Crystal  Case  Method  Magnetic moment [μB/atom]
PtPdNi2 intermetallic  (11-20) slab, about 8 Å thick, with Zn for the outermost Pd  r²SCAN  0.52